When LaFe2 (Fd-3m) is calculated with mTASK, the total magnetic moment per atom is 1.42 μ_B/atom.
We ran TPSS on VZn3 (P63/mmc) and found that its total magnetic moment per atom is 0.24 μ_B/atom.
When SnGe2SiO8 (Cmmm) is calculated with PBEsol (remark: without LO-TO splitting), the highest optical phonon frequency at Γ is 833 cm-1.
When ordered Ta0.5Nb0.5Mo4 (P-1) is calculated with optB88-vdW, the density of electronic states g(E) within roughly 0.4 eV on either side of the Fermi level is 0.550 states/eV per atom.
We ran PBEsol on PdCsO6I (P312) and found that its Hill shear modulus is 23.08 GPa, its VRH Young's modulus is 60.48 GPa, its second-order elastic constant C11 is 140.0 GPa, its second-order elastic constant C12 is 66.75 GPa and its second-order elastic constant C13 is 19.42 GPa.
We ran TASK on ZnAs2 (P-3m1) (with the lattice vectors of HgAs2) and found that its density of electronic states g(E) within roughly 0.2 eV on either side of the Fermi level is 0.285 states/eV per atom and its mean Fermi velocity ⟨vF⟩ is 9.059 10⁵ m/s.
We ran PBEsol+D3(BJ) on BeCaSSe (P3m1) and found that its orientationally averaged effective hole mass (harmonic average) is 1.108 m0.
We ran PBEsol on B3 BeS (+2% uniaxial deformation along [001]) (remark: without LO-TO splitting) and found that its highest optical phonon frequency at Γ is 571 cm-1.
We ran LAK on Si2GeSn (Cm) and found that its cell volume per atom is 20.0 Å³/atom.
When ordered Ba0.5Sr0.5PdGa (P-3m1) is calculated with MACE-MPA-0 (machine-learned potential), the second-order elastic constant C44 is 18.90 GPa, the VRH Poisson's ratio is 0.354, the longitudinal wave speed cL in a polycrystal is 3.278 km/s, the vt (polycrystal) is 1.558 km/s and the Debye temperature ΘD from the average sound velocity is 175.0 K.
When Ni2Ti (Fd-3m) (+1.6% uniaxial deformation along [001]) is calculated with r2SCAN, the density of electronic states g(E) within roughly 0.2 eV on either side of the Fermi level is 1.177 states/eV per atom, the E_strain is 2.153 meV atom⁻¹ and the tension-positive uniaxial stress is 3.484 GPa.
We ran MACE-MPA-0 (machine-learned potential) on W3NbSi8 (Pmmm) and found that its K0 is 275 GPa.